Computed values

Task: estimate the GGA-PBEsol result for the (001) surface plane of MnCu4Te4 [I-42m] (d_slab = 11.8 Å).
Answer: E_vac − E_F 4.6 eV

Task: estimate the HSE06 result for the (110) surface plane of ZnAg4Pd5 [P4/mmm] (d_slab = 6.0 Å).
Answer: E_vac − E_F 4.7 eV